First-principles data

1. gas-phase F-loss channel [SnHF₂]⁺ → [SnHF]⁺ + F: ωB97M-V//ωB97X-D3(BJ) (remark: not checked against measurements) reaction energy for dissociation at 0 K 3.93 eV
2. RuI(CO)⁻ + I dissociation channel of isolated RuI₂(CO)⁻: ωB97M-V//ωB97X-D3(BJ) (remark: not checked against measurements) reaction energy for dissociation at 0 K 3.02 eV